First-principles data

| Compound | Case | Theory | Remark | Result |
|---|---|---|---|---|
| hydroxylated α-cristobalite SiO₂(101) (single silanols, 4.9 OH/nm²) | band of the bend of OH bonded to Si (one mode per cell) at the reacting site after the step O-H* + GaMe3 → O-GaMe2* + CH4, cell area 1.6 nm² | r2SCAN+rVV10 | such values missed their lab check in r2SCAN+rVV10; the product may have lower forms | ω_harm 1011 cm^-1; harmonic vibrational frequency upon H-to-D isotopic substitution 776 cm^-1 |
| F on O's site in amorphous In2O3 | at an O site originally bonded to In at 2.06 Å, In at 2.13 Å, In at 2.21 Å, In at 2.44 Å | DD-PBE0 | a learned potential made the glass; not checked against measurements; one site in one model; the ion has left its site, so it's more like an interstitial near a neutral vacancy; includes a lasting rearrangement of the glass | (+1/-1) level's depth below the conduction band minimum -1.08 eV |
| bare W(110) surface | reaction Hthd → C11H19O2* + H* (in which further bonds part too; Hthd = 2,2,6,6-tetramethyl-3,5-heptanedione (enol)), surface cell area 1.48 nm², p = 10 Pa | transition-state theory on optB88-vdW//r2SCAN+rVV10 | r2SCAN+rVV10 missed its lab check on sticking probabilities | Arrhenius activation energy at 250 °C, relative to the adsorbed state 0.51 eV; common logarithm of the forward reaction rate coefficient (per second, from the adsorbed state) at 250 °C 7.9; log10 γ (γ = reaction probability per collision) at 250 °C 0.0 |
| otherwise H-covered Si(110) | band of the antisymmetric Si-H stretch of SiH2 bonded to Cl and Si (one mode per cell) at the reacting site after the step SiH2Cl2(g) → SiH2Cl* + Cl* (at two bonded surface atoms (bare Si and bare Si)), 1.3 nm² cell | DFT (PBEsol) | not checked against measurements; the product may have lower forms; rough, from few k-points | absolute IR intensity A per cell (E ∥ surface, both directions summed) 120 km/mol |
| gaseous Si(CF3)F2 | name: difluoro(trifluoromethyl)silicon | CCSD(T)//ωB97X-D3(BJ) | - | AEA 2.74 eV |
| ligand substitution [Al(H₂O)₆]³⁺ + C₃H₅O₃⁻ → [Al(C₃H₅O₃)(H₂O)₄]²⁺ + 2 H₂O in water | ligand, in any protonation state: L-lactate | ωB97M-V/SMD//B3LYP-D4 with 12 explicit outer waters | this method missed its lab check; the method's mean absolute error on like measurements is 1.8 log units | common logarithm of the equilibrium binding constant at 25 °C 5.8; ΔrG° at 25 °C -33.0 kJ mol⁻¹ |
| a-HfO₂ with an OH site density of 6.7 sites/nm² | inhibitor layer of chlorotrimethylsilane (bound by SiMe3Cl + H* → SiC3H9* + HCl), 1.19 nm² supercell | r2SCAN+rVV10 | this method missed its lab check on layers' densities and losses; one patch of a glass that a learned potential made | reaction energy per added molecule from 0 to 0.8 per nm² -0.29 eV; reaction energy per added molecule from 0.8 to 1.7 per nm² -0.34 eV; reaction energy per added molecule from 1.7 to 2.5 per nm² -0.02 eV; reaction energy per added molecule from 2.5 to 3.3 per nm² 0.25 eV |
| free-standing (001) slab of polar orthorhombic (Pca21) ZrO₂ with 6 cation layers | c as the polar axis, each termination takes up 1 NH₃ per cell of area 27 Å², terminations named for their as-cleaved polarity | one-shot HSE06 on r2SCAN+rVV10 orbitals and geometries | not checked against measurements; the film left that phase as it relaxed, and what it became depends on the search | surface excess energy per unit area relative to the parent crystal and gaseous NH₃ at 0 K, averaged over both sides 0.768 J/m^2; excess energy over the bulk monoclinic (P21/c) polymorph and free NH₃ molecules at 0 K 275.6 meV per cation |
| first transition state in the aqueous cleavage of the Si-Si bond of Si(OH)3-SiH3 (a cluster model of silicon) by water (helped by NH3) | 3 further explicit waters, etchant at 1 mol/L, associative path; at this point: Si-O forms | B3LYP-D4/C-PCM | - | Si–Si(leaving group) distance 2.334 Å; absolute value of the imaginary frequency 162 cm^-1; Si-O distance (forming bond) 2.364 Å; entering group–reaction centre–leaving group angle 77 degrees |
| the reaction Ir(EtCp)(cod)* → Ir(EtCp)* + cod* on Ir(211) | cod: 1,5-cyclooctadiene | optB88-vdW//rev-vdW-DF2 | the same calculation in rev-vdW-DF2 missed its lab check; the barrier may be far too high, as the path may not begin at the reactant's lowest pose; the saddle is mainly another motion than the bond's breaking | activation barrier relative to the adsorbed reactant 3.49 eV; ETS relative to the gas-phase reactant -0.67 eV |
| gaseous MnOBr2 | name: dibromooxomanganese | CCSD(T)//ωB97X-D3(BJ) | not checked against measurements; a large triples correction; spin-contaminated | AEA 3.49 eV |
| bare TiSi₂ (C54) (001) | reaction BuPO3H2 → O2P(OH)Bu* + H* (by O-H scission; BuPO3H2 = butylphosphonic acid), 1.57 nm² supercell | optB88-vdW//r2SCAN+rVV10 | r2SCAN+rVV10 missed its lab check on barriers; the slab has a lower form | ΔE‡ (from the adsorbed state) 0.53 eV; ΔE‡ relative to the separated reactants -1.90 eV |
| a shorted capacitor of tetragonal (P4mm) PbTiO3 (001) between MoO2-ended SrMoO3(001) electrodes | 17 cation planes thick, ending in PbO, cubic perovskite SrMoO3 strained to fit the film, abrupt single-domain model | TASK on r2SCAN+rVV10 geometries | the same calculation in HSE06 missed its lab check; sensitive to the k-mesh; carriers spilled into the film in r2SCAN+rVV10, so barriers and fields reflect a pinned band edge, not the interface | φBn at the interface where P points from the electrode into the film 0.40 eV; φBn at the interface where P points from the film into the electrode -0.59 eV; hole injection barrier at the electrode from which the polarization points away 2.10 eV; EF − EV at the interface that the polarisation points towards 3.09 eV |
| N dangling bond (backed by three Ga) with O in place of the N near the interface of SiO2 on the polar faces of GaN | at a depth of 1.0 Å in GaN, measured from interface 2 between its N face (0001̄) and SiO₂ | r2SCAN meta-GGA | one site in one model; shallow levels aren't counted | stable charge state q for EF anywhere in the GaN band gap 0.00 e |
| neutral Ti atom interacting with a neutral Co atom in vacuum | lowest-energy electronic solution found, classical scattering integral over the repulsive part of the pair potential, energy as ECM | scalar-relativistic PBE0 | not checked against measurements | cross section for momentum transfer at an energy of 100 eV 2.85 Å²; cross section for momentum transfer at an energy of 300 eV 1.79 Å²; cross section for momentum transfer at an energy of 1000 eV 0.993 Å²; cross section for momentum transfer at an energy of 3000 eV 0.508 Å² |
| the Σ19 (532)[-111] symmetric tilt grain boundary in bcc Nb | - | RPBE | not checked against measurements; may depend on the cell's size | work of separation (W_sep) 3.52 J/m^2 |